formula & symmetry & theory & calculated band gap [eV] \\
\hline
F$_{3}$NS & P6$_{3}$mc, hexagonal & HSE & 6.44 \\
Br$_{3}$CsV & P6$_{3}$/mmc, hexagonal & r2SCAN+U+rVV10 & 3.13 \\